DFT results

NbW2S3Se3 [P3m1] was studied in HSE06, where its D(E) averaged from about 0.4 eV below to about 0.4 eV above EF equals 0.220 states/eV per atom. Within r²SCAN, Na substituting for Ca in CaZnIn5 [P4/mmm] (1 in 4) is found to have a D(E) averaged from about 0.4 eV below to about 0.4 eV above EF of 0.409 states/eV per atom. A La dopant on an Y site (next to 3 Ca, 12 Mg and 1 Y) in CaMg8Y3 [P3m1, No. 156] (1/9 substitution) was studied in r²SCAN, where its D(E) averaged from about 0.4 eV below to about 0.4 eV above EF equals 0.861 states/eV per atom. Within r²SCAN, an Ag dopant on a Ni site (5-fold site) in Sr2MnNi3Ge4 [C222, No. 21] (1/9 substitution) is found to have a D(E) averaged from about 0.4 eV below to about 0.4 eV above EF of 0.536 states/eV per atom, a spin polarization P close to the Fermi level of 2.26 %, a total magnetic moment per cell of 10.12 Bohr magnetons and a largest on-site spin moment of 3.770 Bohr magnetons. A neutral Au monovacancy in BaPd2Au4 [I4/mmm, No. 139] (periodic cell with 28 atoms) was studied in optB88-vdW, where its D(E) averaged from about 0.4 eV below to about 0.4 eV above EF equals 0.395 states/eV per atom. Within HSEsol, a neutral interstitial B atom in Ta5NbC6 [P-3m1, No. 164] (periodic cell with 48 atoms) is found to have a D(E) averaged from about 0.4 eV below to about 0.4 eV above EF of 0.252 states/eV per atom. Within r²SCAN, Co2Pd3Ni3 [Cm, No. 8] is found to have a D(E) averaged from about 0.4 eV below to about 0.4 eV above EF of 1.000 states/eV per atom, a spin polarization P close to the Fermi level of -71.94 % and a largest on-site spin moment of 2.114 Bohr magnetons. Within LDA, TaFe4Zn [F-43m, No. 216] is found to have a D(E) averaged from about 0.4 eV below to about 0.4 eV above EF of 0.937 states/eV per atom, a spin polarization P close to the Fermi level of -14.93 % and a largest on-site spin moment of 1.334 Bohr magnetons.